Simulation summary

PBEsol predicts that the band of the bend of OH bonded to Si (mixed with the Si-O stretch of OH bonded to Si; motion of the slab's own bonds; one mode per cell) at the reacting site before the step O-H* + HfCp(NMe2)3 → O-Hf(NMe2)3* + CpH on alpha-cristobalite SiO2 (101) surface carrying 4.9 × 10¹⁴ single silanols/cm² (slab model with a cell area of 1.6 nm²) (remark: not checked against measurements) has an IR intensity per cell from the dynamic dipole normal to the surface of 11 km/mol.